Computed values

- PtTiZr (P4/nmm): hybrid DFT (HSE06) volume per atom 17.9 A^3/atom
- wurtzite-derived Zn₂PN₃: PET-OMAD-S (machine-learned potential) volume per atom 10.4 A^3/atom
- Ag₃K₃P₂ (R3̄m): r²SCAN+D4 volume per atom 26.0 A^3/atom
- Ca₄TeSBr₂ (P2/m): DFT (LDA) volume per atom 26.1 A^3/atom
- TaNi6Ga (P4/mmm): MACE-MPA-0 (machine-learned potential) volume per atom 11.9 A^3/atom
- Y₂Ba₃S₆ (I4/mmm): DFT (LDA) volume per atom 28.4 A^3/atom
- ordered ZnSi₀.₇₅Ge₀.₂₅N₂ (P1), pressurized to 1.5 GPa: PET-MAD-S 1.6 (machine-learned potential) volume per atom 10.5 A^3/atom
- TaMo3S4Se4 (P3m1): HSE06+D3(BJ) volume per atom 18.1 A^3/atom